First-principles data

- C16H14O7 (space group P-1): HSE06 calculated band gap 2.57 eV
- Ca3Gd2Sb3O14 (space group C2/m): HSE06 calculated band gap 0.00 eV
- PrRhO3 (space group Pnma): HSE06 (remark: 4f levels left out) calculated band gap 2.20 eV
- SrCo3O(PO4)3 (space group P21/m): HSE06 calculated band gap 2.38 eV
- C18H24O2 (space group P-1): HSE06 calculated band gap 3.63 eV
- RbSnSeS2 (space group P-1): HSE06 calculated band gap 2.17 eV
- V4Fe5Al (space group P4/mmm): r²SCAN calculated band gap 0.00 eV
- SmHIBr (space group R3m): HSE06 (remark: 4f levels left out) calculated band gap 4.06 eV
- La7GeN5 (space group Cmcm): HSE06 calculated band gap 0.00 eV
- Li2AgBrCl2 (space group Cmc21): HSE06 calculated band gap 4.41 eV
- La6Fe9Al5 (space group I4/mcm): r²SCAN calculated band gap 0.00 eV
- Ba2ZrSeS3 (space group Immm): HSE06 calculated band gap 1.25 eV
- 6H-rubidium magnesium trifluoride: HSE06 calculated band gap 9.30 eV
- Ti(SeO3)2 (space group P21/c): GW (G₀W₀@r²SCAN) calculated band gap 4.60 eV
- Rb(NH3)2S (space group C2/c): HSE06 calculated band gap 0.00 eV
- olivine manganese(II) orthogermanate: HSE06 calculated band gap 2.89 eV